Computed values

W3ZnCd2Al6 (Fmmm) by LDA => density of states within about 0.4 eV of the Fermi energy 0.181 states/eV per atom
ScTiCo2 (No. 65) by LDA => density of states within about 0.4 eV of the Fermi energy 0.961 states/eV per atom, largest local magnetic moment (spin contribution) 0.000 μB